First-principles data

| Formula | Symmetry | Theory | Mean atomic volume [Å³ per atom] |
|---|---|---|---|
| Ta3SbS8 | P63mc | r²SCAN | 22.5 |